Computed values

## Si-Si bond rupture of SiF2-Si under attack by OH⁻ (with N(CH3)4⁺) in aqueous solution, on an edge of a ten-atom cage of silicon with H caps, as on a (100) face (cluster model), 3 further explicit waters, etchant at 1 mol/L, its parts already together, associative path
ωB97M-V/C-PCM//B3LYP-D4 results
remark: this method missed its lab check; rough, as its top isn't a saddle
effective activation Gibbs energy at 25 °C (maximum rise above the lowest preceding minimum, reactants included): 40.4 kJ/mol
per-bond log10 TST rate (rate in s⁻¹) for 1 M preassociated etchant at T = 25 °C: 5.7

## wurtzite GaN (P63mc), Be on Ga's site next to interstitial F, in its lowest form at each charge
r²SCAN results
remark: the pair may not be bound; not checked against measurements
(2−/−) charge transition level above the VBM: 1.68 eV
pressure coefficient of the (-1/-2) transition level relative to the valence band maximum: 8 meV/GPa
shift per unit pressure of the (-1/-2) trap depth measured from the conduction band edge, E_C − E_T: 28 meV/GPa

## anatase TiO2 with 3 V for Ti and 1 Li for Ti in 16 formula units, lowest arrangement found, stress-free, space group P1, the ideal anatase cell's axes a ≤ b, single domain at 0 K and fixed strain
r2SCAN+rVV10 with PBEsol's Born charges and ε∞ results
remark: this method missed its lab check; the cell is polar, so this may be a frozen ferroelectric's response
isotropic average of the static dielectric tensor: 54.3
static relative permittivity along the a axis: 66.8
zero-frequency dielectric constant for E ∥ b: 68.2
static permittivity ε_c: 27.8

## a-InGaZnO (In:Ga:Zn = 1:3:6), O atom (bonded to 2 Ga and 1 Zn; 3.41 Å from the defect) at an O vacancy (charge 0; the missing O was bonded to 1 Ga and 3 Zn; nearest metals Zn at 1.4 Å, Ga at 1.6 Å, Zn at 2.4 Å, Zn at 2.6 Å and Zn at 3.3 Å)
r²SCAN results
remark: not checked against measurements; a learned potential made the glass; includes a lasting rearrangement of the glass; with the core hole its sign may differ
initial-state O 1s core-level shift (CLS) from the mean O binding energy in the defect-free film: 0.18 eV
O 1s binding energy shift without final-state effects, relative to the same atom in the absence of the defect: -0.13 eV

## one Bi atom adsorbed on bare NiSi(010) (Pnma, b < a and b < c)
r2SCAN+rVV10 results
remark: this method missed its lab check on barriers; probably depends on the cell's size; the thin slab distorts; the surface is metastable, as it has a lower form
activation energy for adatom hopping along the easiest direction: 0.448 eV

## Si dangling bond (backed by three Si) with added SH near the interface of SiO2 on Si0.75Ge0.25(001) strained to Si, 0.8 Å into the Si0.75Ge0.25 from interface 2
HSE results
remark: one site in one model; the site was built around H, so may be tight; a lower structure may be missing; its depth differs with its charge; not checked against measurements
passivation reaction energy (negative if exothermic) exchanging atoms with orthorhombic S8 and H2 molecules (Fermi level at mid-gap of Si0.75Ge0.25): -0.99 eV
reaction energy of passivation by H2S with 1/2 H2 released (negative if exothermic), E_F at mid-gap of Si0.75Ge0.25: -0.56 eV

## α-phase Al2O3(0001), bare before modification, O replaced by 2 F, 10.2 per nm², recoil ejection of AlF from the surface, kick along the outward normal to the group AlF as a whole with ligands that it shared with its neighbours, which has 1 Al-O, 3 Al-F and 1 F-Al bonds to the surface and whose Al lies 2.74 Å below the highest atom, 1.37 nm² cell at 0 K
r2SCAN molecular dynamics results
remark: not checked against measurements
kinetic energy left in the outward centre-of-mass motion of AlF3 once free of the surface, estimated for a recoil of 19.17 eV: 0.26 eV
kinetic energy left in the outward centre-of-mass motion of AlF3 once free of the surface, estimated for a recoil of 20.22 eV: 0.59 eV

## gaseous ZrCl2(NH2)2, name: diamidodichlorozirconium
G0W0@ωB97X-D3(BJ)//ωB97X-D3(BJ) results
remark: not checked against measurements
binding energy of the occupied level numbered 7 from the HOMO, degenerate sets counted once: 16.7 eV
binding energy of the occupied level numbered 8 from the HOMO, degenerate sets counted once: 24.0 eV
binding energy of the occupied level numbered 9 from the HOMO, degenerate sets counted once: 26.3 eV
binding energy of the occupied level numbered 10 from the HOMO, degenerate sets counted once: 37.7 eV

## cubic Y2O3, interstitial gallium diffusion, path: the lowest for long-range travel, charge +3
HSE results
remark: not checked against measurements
lowest eigenvalue of the saddle-point elastic dipole tensor relative to the orientation-averaged ground state (positive for lattice expansion): -11.8 eV
intermediate principal value of the saddle-point elastic dipole tensor relative to the orientation-averaged ground state (positive = expansive): -0.6 eV
ΔP_max, largest principal elastic dipole of the transition state after subtracting the orientation-averaged ground-state dipole (positive for dilatation of the crystal): 1.7 eV

## hydrogenated amorphous silicon carbide (SiC:H) with 42% H (modelled as Si40C44H60), reaction Si-CH3 + HBr → Si-Br + CH4 of one molecule with one Si-CH3 bond, at one 1.89 Å bond picked as typical, with the attacked Si bonded to 3 C and 1 Si, and the leaving C to 3 H and 1 Si at angles of 107°, 107° and 119° to the bond
r2SCAN+rVV10 results
remark: this method missed its lab check on reaction energies; the glass is a bond-switching model
reaction free energy ΔG (T = 25 °C, p = 1 bar for each gas, byproduct desorbed into the gas): -1.13 eV
reaction free energy ΔG (T = 400 °C, p = 1 bar for each gas, byproduct desorbed into the gas): -1.11 eV
reaction free energy ΔG (T = 900 °C, p = 1 bar for each gas, byproduct desorbed into the gas): -1.05 eV

## W(110), with half a layer of O in threefold hollows (2×1), after adsorbing 7.1 Cl per nm², reaction HCl(g) → Cl(surface) + 1/2 H2(g), 1.13 nm² cell
rev-vdW-DF2//r2SCAN+rVV10 results
remark: r2SCAN+rVV10 missed its lab check; a rebuilt layer, which a real surface needn't reach
coverage-averaged reaction energy, 0 → this coverage: -1.08 eV

## rutile SnO2 (P42/mnm), Nb on Sn's site next to Zn on Sn's site, charge +1, spin 1, about C1 symmetry, nucleus: O with 2 Sn at 2.15 to 2.17 Å and 1 Zn at 2.32 Å, with the most spin
DD-PBE0 on HSE06 geometries results
¹⁷O hyperfine coupling (A_xx + A_yy + A_zz)/3: -25.0 MHz
anisotropic part b of the ¹⁷O hyperfine interaction (A∥ = a_iso + 2b): -67.2 MHz
¹⁷O C_Q: -14.2 MHz
local spin population from Voronoi analysis: 0.930 electrons